Calculated properties

When an unsupported (-101) nanosheet comprising 8 cationic layers of m-HfO2 (P21/c) (1 O per face in a 35 Å² surface unit cell, each replaced with 2 Cl) is calculated with one-shot HSE06 on r2SCAN+rVV10 orbitals and geometries (remark: not checked against measurements; the k-mesh can miss a band edge), the ionisation energy I (mean of top and bottom faces) is 9.08 eV, the electron affinity χ (two-surface average) is 3.82 eV and the calculated E_g (counting any surface states) is 5.2 eV. When a freestanding AlN thin film with (10-10) orientation and 5 cation layers derived from the wurtzite structure (P63mc) (zero adsorbate coverage) is calculated with one-shot HSE06 on r2SCAN+rVV10 orbitals and geometries (remark: not checked against measurements; the k-mesh can miss a band edge), the ionisation energy I (mean of top and bottom faces) is 6.63 eV, the electron affinity χ (two-surface average) is 2.32 eV and the calculated E_g (counting any surface states) is 4.3 eV. When an unsupported 8-cation-layer slab model of the (110) surface of cubic fluorite CeO2 (Fm-3m) (with 2 NH in place of 2 O per face in a 42 Å² surface unit cell) is calculated with one-shot HSE06 on r2SCAN+rVV10 orbitals and geometries (remark: not checked against measurements; sensitive to the arrangement of H; the k-mesh can miss a band edge), the ionisation energy I (mean of top and bottom faces) is 4.79 eV. We ran r2SCAN+rVV10 on a free-standing (100) film of 6 cation layers cut from polar orthorhombic (Pca21) ZrO2 (polar axis c, 2×1 cell, bare) (remark: the same calculation in HSE06 missed its lab check; the k-mesh can miss a band edge) and found that its E_vac − E_VBM(bulk) averaged over both surfaces is 7.78 eV. We ran one-shot HSE06 on r2SCAN+rVV10 orbitals and geometries on a free-standing (101) film of 8 cation layers cut from polar orthorhombic (Pca21) Hf0.5Zr0.5O2 (polar axis c, Hf and Zr in alternate planes, with 5 H2O taken up on each face per 37 Å² cell) (remark: not checked against measurements; some molecules are loosely bound and turn easily; sensitive to the arrangement of H; the k-mesh can miss a band edge) and found that its IE (positive polar face) is 4.70 eV, its ionisation energy I of the surface with negative bound charge is 8.43 eV, its EA (positive polar face) is 0.61 eV, its χ (P⁻ surface) is 4.33 eV and its calculated E_g (counting any surface states) is 4.1 eV. We ran one-shot HSE06 on r2SCAN+rVV10 orbitals and geometries on an unsupported (110) nanosheet of 4 cation layers taken from the Pbcn polymorph of GeO2 (isostructural with α-PbO2) (Miller indices referred to a 4.3 × 5.3 × 4.8 Å cell, clean surface) (remark: this method missed its lab check; the k-mesh can miss a band edge) and found that its E_vac − E_VBM(bulk) averaged over both surfaces is 9.14 eV. We ran r2SCAN+rVV10 on a free-standing (110) film of 6 cation layers cut from rutile (P42/mnm) TiO2 (bare) (remark: the same calculation in HSE06 missed its lab check; the k-mesh can miss a band edge) and found that its E_vac − E_VBM(bulk) averaged over both surfaces is 7.46 eV. We ran one-shot HSE06 on r2SCAN+rVV10 orbitals and geometries on a free-standing (101) film of 6 cation layers cut from tetragonal (P42/nmc) ZrO2 (indexed on a 3.6 × 3.6 × 5.2 Å cell, bare, doped with 1 Al for Zr and 1 interstitial H per 45 Å² cell, dopants in the outermost cation layer) (remark: not checked against measurements; the k-mesh can miss a band edge) and found that its dopant-side surface ionization potential is 7.45 eV, its energy from the valence band maximum to the vacuum level at the far face is 7.90 eV, its χ (dopant-side surface) is 1.95 eV, its EA (far face) is 2.40 eV and its calculated E_g (counting any surface states) is 5.5 eV. When a free-standing β-Ga2O3 (100) slab (C2/m phase) with 2 cation layers (Miller indices referred to a 12.2 × 3.0 × 5.8 Å cell, clean surface) is calculated with r2SCAN+rVV10 (remark: the same calculation in HSE06 missed its lab check; the k-mesh can miss a band edge), the E_vac − E_VBM(bulk) averaged over both surfaces is 7.40 eV. We ran r2SCAN+rVV10 on a free-standing (101) film of 6 cation layers cut from tetragonal (P42/nmc) ZrO2 (indexed on a 3.6 × 3.6 × 5.2 Å cell, bare, doped with 2 Gd for Zr and 1 O vacancy per 45 Å² cell, dopants in the second cation layer) (remark: not checked against measurements; the k-mesh can miss a band edge; 4f levels left out) and found that its dopant-side surface ionization potential is 6.07 eV, its energy from the valence band maximum to the vacuum level at the far face is 7.14 eV, its χ (dopant-side surface) is 2.00 eV, its EA (far face) is 3.07 eV and its calculated E_g (counting any surface states) is 4.1 eV.